With r2SCAN+rVV10, we obtain for Sc3OsC4 [Immm] a largest principal value of ωp of 5.13 eV and a maximum-to-median ratio of the three principal plasma frequencies of 1.8.